Calculated properties

OH-terminated α-cristobalite SiO2(101) bearing 4.9 single Si–OH groups per square nanometer, N atom (in C6H21HfN3O4Ta; bonded to 2 C and Hf; one of 3 alike) of the adsorbed product of the step Ta-O-H* + Hf(NMe2)4 → Ta-O-Hf(NMe2)3* + HNMe2 (earlier: TaCl5 binds at O-H and loses Cl as HCl, then H2O replaces the grafted group's Cl with OH, releasing HCl (four times)), coverage = 0.61/nm2
functional: HSE06 ΔSCF on r²SCAN+rVV10 geometries
remark: not checked against measurements; the product may have lower forms
N 1s binding energy shift relative to N bonded to 2 C and one Hf in gas-phase TDMAH: 0.15 eV